{"formula": "tetragonal Ca₆AgIn", "sg": "I4/mmm, tetragonal", "xc": "r²SCAN", "absorption cross section per unit volume of a small sphere in water from 400 to 700 nm [μm²/μm³]": 58, "absorption cross section per unit volume of a small sphere in water from 700 to 1350 nm [μm²/μm³]": 4.6}
{"formula": "orthorhombic La₅CoZn₂", "sg": "Pbam, orthorhombic", "xc": "r²SCAN", "absorption cross section per unit volume of a small sphere in water from 400 to 700 nm [μm²/μm³]": 18, "absorption cross section per unit volume of a small sphere in water from 700 to 1350 nm [μm²/μm³]": 4.6}
{"formula": "trigonal BaPt₆B₄", "sg": "P3̄m1, trigonal", "xc": "r²SCAN", "absorption cross section per unit volume of a small sphere in water from 400 to 700 nm [μm²/μm³]": 18, "absorption cross section per unit volume of a small sphere in water from 700 to 1350 nm [μm²/μm³]": 9.0}
{"formula": "Nb5GaGe2", "sg": "I4/mcm", "xc": "r²SCAN", "absorption cross section per unit volume of a small sphere in water from 400 to 700 nm [μm²/μm³]": 12, "absorption cross section per unit volume of a small sphere in water from 700 to 1350 nm [μm²/μm³]": 4.4}
{"formula": "tetragonal BaZn₂Ga₂", "sg": "I4/mmm, tetragonal", "xc": "r²SCAN", "absorption cross section per unit volume of a small sphere in water from 400 to 700 nm [μm²/μm³]": 15, "absorption cross section per unit volume of a small sphere in water from 700 to 1350 nm [μm²/μm³]": 8.1}
{"formula": "tetragonal Ba₂Zn₃Al₄Ge", "sg": "P4̄m2, tetragonal", "xc": "r²SCAN", "absorption cross section per unit volume of a small sphere in water from 400 to 700 nm [μm²/μm³]": 13, "absorption cross section per unit volume of a small sphere in water from 700 to 1350 nm [μm²/μm³]": 6.2}
{"formula": "tetragonal Y₂Sc₂Si₂C", "sg": "I4/mmm, tetragonal", "xc": "r²SCAN", "absorption cross section per unit volume of a small sphere in water from 400 to 700 nm [μm²/μm³]": 16, "absorption cross section per unit volume of a small sphere in water from 700 to 1350 nm [μm²/μm³]": 4.2}
{"formula": "hexagonal Y₃Pd₂CuAl₃", "sg": "P6̄2m, hexagonal", "xc": "r²SCAN", "absorption cross section per unit volume of a small sphere in water from 400 to 700 nm [μm²/μm³]": 17, "absorption cross section per unit volume of a small sphere in water from 700 to 1350 nm [μm²/μm³]": 5.7}
{"formula": "LaNi2", "sg": "I41/amd", "xc": "r²SCAN", "absorption cross section per unit volume of a small sphere in water from 400 to 700 nm [μm²/μm³]": 12, "absorption cross section per unit volume of a small sphere in water from 700 to 1350 nm [μm²/μm³]": 4.2}
{"formula": "LaPt2GeSb", "sg": "P21/m", "xc": "r²SCAN", "absorption cross section per unit volume of a small sphere in water from 400 to 700 nm [μm²/μm³]": 16, "absorption cross section per unit volume of a small sphere in water from 700 to 1350 nm [μm²/μm³]": 7.9}
{"formula": "monoclinic La₂Nb₂N₅", "sg": "C2/m, monoclinic", "xc": "r²SCAN", "absorption cross section per unit volume of a small sphere in water from 400 to 700 nm [μm²/μm³]": 6.8, "absorption cross section per unit volume of a small sphere in water from 700 to 1350 nm [μm²/μm³]": 6.0}
{"formula": "tetragonal RbCuBr₃", "sg": "I4/mmm, tetragonal", "xc": "r2SCAN+U+rVV10", "absorption cross section per unit volume of a small sphere in water from 400 to 700 nm [μm²/μm³]": 19, "absorption cross section per unit volume of a small sphere in water from 700 to 1350 nm [μm²/μm³]": 22}
{"formula": "monoclinic Mo₂Pd₃Pt₂", "sg": "C2/m, monoclinic", "xc": "r²SCAN", "absorption cross section per unit volume of a small sphere in water from 400 to 700 nm [μm²/μm³]": 8.5, "absorption cross section per unit volume of a small sphere in water from 700 to 1350 nm [μm²/μm³]": 2.7}
{"formula": "orthorhombic Hf₂TiB₂", "sg": "Immm, orthorhombic", "xc": "r²SCAN", "absorption cross section per unit volume of a small sphere in water from 400 to 700 nm [μm²/μm³]": 15, "absorption cross section per unit volume of a small sphere in water from 700 to 1350 nm [μm²/μm³]": 4.4}
{"formula": "NiPd3P2", "sg": "Ibam", "xc": "r²SCAN", "absorption cross section per unit volume of a small sphere in water from 400 to 700 nm [μm²/μm³]": 18, "absorption cross section per unit volume of a small sphere in water from 700 to 1350 nm [μm²/μm³]": 6.9}
{"formula": "orthorhombic AgGe₂SbTe₄", "sg": "Fmm2, orthorhombic", "xc": "r2SCAN+rVV10", "absorption cross section per unit volume of a small sphere in water from 400 to 700 nm [μm²/μm³]": 8.9, "absorption cross section per unit volume of a small sphere in water from 700 to 1350 nm [μm²/μm³]": 1.8}
{"formula": "orthorhombic Sc₃Zr₂Cu₃", "sg": "Immm, orthorhombic", "xc": "r²SCAN", "absorption cross section per unit volume of a small sphere in water from 400 to 700 nm [μm²/μm³]": 20, "absorption cross section per unit volume of a small sphere in water from 700 to 1350 nm [μm²/μm³]": 6.1}
{"formula": "orthorhombic Pt₂PdSi", "sg": "Cmcm, orthorhombic", "xc": "r²SCAN", "absorption cross section per unit volume of a small sphere in water from 400 to 700 nm [μm²/μm³]": 18, "absorption cross section per unit volume of a small sphere in water from 700 to 1350 nm [μm²/μm³]": 5.5}
{"formula": "orthorhombic La₃Cu₁₁", "sg": "Immm, orthorhombic", "xc": "r²SCAN", "absorption cross section per unit volume of a small sphere in water from 400 to 700 nm [μm²/μm³]": 20, "absorption cross section per unit volume of a small sphere in water from 700 to 1350 nm [μm²/μm³]": 4.8}
{"formula": "monoclinic Sc₂Ru₃Al₂", "sg": "C2/m, monoclinic", "xc": "r²SCAN", "absorption cross section per unit volume of a small sphere in water from 400 to 700 nm [μm²/μm³]": 13, "absorption cross section per unit volume of a small sphere in water from 700 to 1350 nm [μm²/μm³]": 3.6}
{"formula": "Th3Al2C2", "sg": "I4/mmm", "xc": "r²SCAN", "absorption cross section per unit volume of a small sphere in water from 400 to 700 nm [μm²/μm³]": 16, "absorption cross section per unit volume of a small sphere in water from 700 to 1350 nm [μm²/μm³]": 4.0}
{"formula": "K2NaMgF6", "sg": "Fm-3m", "xc": "r²SCAN", "absorption cross section per unit volume of a small sphere in water from 400 to 700 nm [μm²/μm³]": 0.70, "absorption cross section per unit volume of a small sphere in water from 700 to 1350 nm [μm²/μm³]": 4.0}
{"formula": "tetragonal Mg₅Au₃", "sg": "I4/mcm, tetragonal", "xc": "r²SCAN", "absorption cross section per unit volume of a small sphere in water from 400 to 700 nm [μm²/μm³]": 12, "absorption cross section per unit volume of a small sphere in water from 700 to 1350 nm [μm²/μm³]": 1.7}
{"formula": "HfTaC2", "sg": "R-3m", "xc": "r²SCAN", "absorption cross section per unit volume of a small sphere in water from 400 to 700 nm [μm²/μm³]": 17, "absorption cross section per unit volume of a small sphere in water from 700 to 1350 nm [μm²/μm³]": 11}